With r2SCAN+SOC, we obtain for the (10-11) surface of TiIr3 [P63/mmc] (9.6 Å film) a specific surface energy of 3.02 J/m^2.
Calculations on Sc5In2Al(100) [I4/mmm, no. 139] (film thickness 4.5 Å) with DFT-HSE06 yield a computed band gap of 0.00 eV.
With DFT-r2SCAN, we obtain for a neutral Sb-on-As antisite in UAsSb [P4/nmm] (24-atom cell, from the pure elements) (remark: doubtful: it includes the strain energy of another functional's geometry) a formation energy E_f of 1.42 eV.
Calculations on TiCr2S6 [C2/m] with HISS yield a maximum local spin moment of 2.928 μB.
Calculations on a neutral Cu-site vacancy (VCu) in FePtCu [Imm2, no. 44] (cell size N_atoms = 27) with PBEsol+DMFT yield a maximum long-time d-shell magnetic moment in the paramagnetic phase of 2.751 μB and a max. d-shell μ_inst of 2.916 μB.
With DFT-HSE06, we obtain for N substituting for O (next to 2 Ir) in Ca2Ir2O7 [I41/amd] (1 in 28) a substitution energy E_sub of 1.91 eV.
With DFT-r2SCAN, we obtain for Ca2InGaPN [Imm2, no. 44] a ΔHf of -0.73 eV/atom.
Calculations on Sc2BiSbO8 [Immm, no. 71] with DFT-PBEsol yield a ΔHf of -2.20 eV/atom.
With r2SCAN+SOC, we obtain for the (100) surface of BaGa3Al [I4mm] (11.4 Å film) a work function Φ of 3.51 eV.
With DFT-PBEsol, we obtain for ScNi2Pt2Au [Imm2, no. 44] (remark: doubtful: the cell and its end members may not have kept one structure) an energy relative to the composition-weighted average of ScNi4Au and ScPt4Au in their F-43m forms of -64.81 meV atom⁻¹.
Calculations on YGeS [I4/mmm, no. 139] with DFT-r2SCAN yield a unit cell dimension a of 3.773 Å and a c-axis length of 17.67 Å.
Calculations on In2Ge(110) [Fm-3m, no. 225] (film thickness 7.2 Å) with WC yield a work function Φ of 4.02 eV.
With r2SCAN+SOC, we obtain for a neutral Zn-on-Sr antisite in SrZn2InGa [I4mm] (25-atom cell, from the pure elements) (remark: doubtful: it includes the strain energy of another functional's geometry) a formation energy E_f of 3.15 eV.
With DFT-HSE06, we obtain for the (101) surface of NbIr [P4/mmm] (11.4 Å film) a computed band gap of 0.00 eV. When bulk NbIr (phase not stated) is measured, the band gap is 0 eV (a metal, no gap).
With DFT-PBEsol, we obtain for a Ce dopant on a Ba site (CeBa) (site 1 of 2) in Ba2WO5 [Pnma, no. 62] (substitution level 1/8) a unit cell dimension a of 7.361 Å, a b-axis length of 5.690 Å, a c-axis length of 11.21 Å, an average distance from the dopant site to its 10 nearest neighbors of 2.703 Å and a relative change in volume per atom of -1.974 %.
With r2SCAN+rVV10, we obtain for a Ge dopant on a Nb site (GeNb) in cubic triniobium tin (substitution level 1/24) a substitution energy E_sub of 0.16 eV.
Calculations on IrIn6Se2S [P1, no. 1] with DFT-r2SCAN yield a near-Fermi-level density of states (DOS, window half-width ≈ 0.4 eV) of 0.216 states/eV per atom.
With DFT-r2SCAN, we obtain for LaRhPdP2(100) [P4/nmm, no. 129] (film thickness 8.4 Å) an avg. NN distance rNN of 2.501 Å, a geometric slab thickness excluding atomic radii of 6.771 Å and a min. internuclear distance of 2.277 Å.
Calculations on a Ru dopant on a Mg site (RuMg) in NiAs-type magnesium telluride (substitution level 1/24) with DFT-HSE06 yield a computed largest spacing between adjacent energy levels near the Fermi level of 1.480 eV and a computed energy gap between occupied and unoccupied states of 1.480 eV. When undoped MgTe (phase not stated) is measured, the band gap is 3.49 eV.
Calculations on AuInSn [F-43m] with HSEsol+SOC yield a near-Fermi-level density of states (DOS, window half-width ≈ 0.2 eV) of 0.313 states/eV per atom and an average band velocity magnitude at EF of 11.49 10⁵ m/s.
With DFT-r2SCAN, we obtain for a Ru dopant on an Al site (RuAl) in B8 aluminium phosphide (substitution level 1/18) a near-Fermi-level density of states (DOS, window half-width ≈ 0.4 eV) of 0.194 states/eV per atom.
With DFT-PBEsol, we obtain for Ag substituting for Rh (next to 12 Rh) in Rh7Co [Fm-3m] (1 in 28) (remark: not the ground state; doubtful) a total magnetization of the cell of 12.92 μB.
Calculations on a Si dopant on a Ga site (SiGa) in Mg3Ru3Ga2B [P31m, no. 157] (substitution level 1/6) with DFT-HSE06 yield a near-Fermi-level density of states (DOS, window half-width ≈ 0.4 eV) of 0.228 states/eV per atom.
With DFT-PBEsol, we obtain for a neutral Fe-site vacancy (VFe) in MnFeAl2 [Cmcm, no. 63] (cell size N_atoms = 32) a maximum host-atom displacement of 0.203 Å.
Calculations on MnCo5Ga2(100) [I4/mmm, no. 139] (film thickness 6.0 Å) with DFT-HSE06 yield a magnetic moment of 1.62 Bohr magnetons per atom.
With r2SCAN-L, we obtain for CrTiWN3 [P3m1, no. 156] a near-Fermi-level density of states (DOS, window half-width ≈ 0.4 eV) of 0.544 states/eV per atom.
With DFT-HSE06, we obtain for LaIrPtSi2 [P4/nmm, no. 129] (remark: doubtful: it includes the strain energy of another functional's geometry) a ΔHf of -1.28 eV/atom.
Calculations on ordered Sc2Hf0.5Ti1.5Ir3 [Cm, no. 8] with DFT-r2SCAN yield a near-Fermi-level density of states (DOS, window half-width ≈ 0.4 eV) of 0.387 states/eV per atom and an energy relative to the composition-weighted average of Sc2Hf2Ir3 and Sc2Ti2Ir3 in their R-3m forms of 7.694 meV atom⁻¹.
Calculations on neutral antisite Al on the Y sublattice (AlY) in YScAl2N4 [P2/m, no. 10] (32-atom cell, μi = μi(pure element)) with rSCAN (remark: doubtful: it includes the strain energy of another functional's geometry) yield a formation energy E_f of 0.78 eV.
Calculations on KZrF5(001) [Immm, no. 71] (film thickness 9.1 Å) with r2SCAN+D3(BJ)-ATM yield a computed band gap of 6.70 eV.
With MACE-MPA-0 (machine-learned potential), we obtain for wolframite-type gallium tantalate [P2/c, no. 13] a bulk modulus B0 of 185 GPa.
With DFT-PBEsol, we obtain for Y3NiSn5 [P-62m, no. 189] a ΔHf of -0.63 eV/atom.